Simulation summary

transition-state theory on RPBE//r2SCAN+rVV10 gives the etch step *OH + *OH → *O + H2O(g) (H2O forming from OH and a neighbouring OH; once the site has reacted with 2 HF) on pristine rutile SnO2(110) (lateral cell size: 1.29 nm²) (remark: not checked against measurements; sensitive to the slab's thickness; the initial surface may have a lower form; the products lie above the transition state) a log₁₀[k(25 °C)/s⁻¹] for the barrier-crossing step of -19.6, a log₁₀[k(250 °C)/s⁻¹] for the barrier-crossing step of -5.4 and a log₁₀[k(600 °C)/s⁻¹] for the barrier-crossing step of 2.2. transition-state theory on r2SCAN+rVV10 gives the etch step (*Ge)2(*GeH)Ge(OH) + HBr(g) → (*Ge)2GeBr(OH) + *GeH2 (HBr breaking the Ge-Ge dimer bond) on slab of Ge(100)-(2×1) with one OH and one H bonded to every dimer, OH lining one side of the row and H the other (at the Ge whose 2.51 Å bond ruptures, initially bound to O at 1.80 Å and to Ge at 2.44, 2.45 and 2.51 Å, lateral cell area 1.28 nm²) (remark: this method missed its lab check on barriers; a higher saddle may lie on the way; a proton is already shared or passed in the adsorbed state) a log₁₀[k(25 °C)/s⁻¹] for reaction from the adsorbed complex of -11.6, a log₁₀[k(250 °C)/s⁻¹] for reaction from the adsorbed complex of -0.8 and a log₁₀[k(600 °C)/s⁻¹] for reaction from the adsorbed complex of 5.0. transition-state theory on HSE06-D3(BJ)//r2SCAN+rVV10 gives the reaction O-H* + WF6 → O-WF5* + HF (first ligand exchange) on α-quartz SiO2(10-10) terminated by vicinal silanols at 7.6 per nm² (1.31 nm² simulation cell) (remark: r2SCAN+rVV10 missed its lab check on barriers) a lg(k/s⁻¹), adsorbed state → TS, at 300 °C of 6.1 and a lg(k/s⁻¹), adsorbed state → TS, at 400 °C of 6.8. transition-state theory on rev-vdW-DF2//r2SCAN+rVV10 predicts that the etch step (*N)2(*NH)Si(CH3) + HF(g) + H2O(g) → (*N)2SiF(CH3)···*NH2 + H2O(g) (HF adding across the Si-N back bond (to *NH), with H2O as the proton's relay) on β-Si3N4(0001) slab capped with 6.0 NH2/nm² and 6.0 NH/nm² (lateral cell size: 1.50 nm²) (remark: r2SCAN+rVV10 missed its lab check on barriers; a proton is already shared or passed in the adsorbed state; the products lie above the transition state) has a log₁₀[k(25 °C)/s⁻¹] for reaction from the adsorbed complex of -11.6, a log₁₀[k(250 °C)/s⁻¹] for reaction from the adsorbed complex of -1.6 and a log₁₀[k(600 °C)/s⁻¹] for reaction from the adsorbed complex of 3.7. transition-state theory on rev-vdW-DF2//r2SCAN+rVV10 gives the reaction Si-H* + BMe3 → Si-BMe2* + CH4 (ligand exchange on a hydrogen-ended surface) on Si(100)-(2×1) with a monolayer of hydrogen (one H on every dimerized Si) (computational cell spanning 1.18 nm^2) (remark: not checked against measurements) a log10(kf/s⁻¹) at 300 °C starting from the adsorbed pre-reaction complex of 2.2 and a log10(kf/s⁻¹) at 400 °C starting from the adsorbed pre-reaction complex of 3.4. transition-state theory on RPBE//r2SCAN+rVV10 gives the reaction O-InEt2* + H2O → O-InEt(OH)* + C2H6 (co-reactant's ligand exchange; following O-H* + InEt3 → O-InEt2* + C2H6; the grafted In is bonded to two O of the surface) on amorphous InGaZnO4 with 6.9 OH per nm² (1.16 nm² cell) (remark: r2SCAN+rVV10 missed its lab check on barriers; one patch of a glass that a learned potential made; other bonds change too; the barrier may be largely the molecule's release from another site) a log10(kf/s⁻¹) at 300 °C starting from the adsorbed pre-reaction complex of 0.6 and a log10(kf/s⁻¹) at 400 °C starting from the adsorbed pre-reaction complex of 2.3.